DFT results

Task: estimate the GGA-PBEsol result for randomly distributed W_Al substitutional defects in Al (#225) (12.0 per 100 lattice sites).
Answer: typical nearest-neighbour W–W separation 2.75 Å, typical d_NN(W→Al) 2.71 Å and typical nearest-neighbour Al–Al separation 2.74 Å